Computed values

bare amorphous Al2O3 substrate, surface Al atom (bonded to 3 O, and to C of the adsorbate; 0.2 Å below the adsorbate-free surface's top heavy atom) beside reacted AlMe2Cl (split into C2H6Al (on Al and O) and Cl (on Al)), θ = 0.90 nm⁻² | HSE06 ΔSCF on r2SCAN+rVV10 geometries (remark: its lab check passed, but had no case like this; one small patch, and a learned potential made the glass; its calibration, in a metal, may not carry over; other products may be lower) | Al 2p3/2 XPS binding energy referred to the vacuum level of the surface before adsorption and calibrated to a single measured peak: 80.30 eV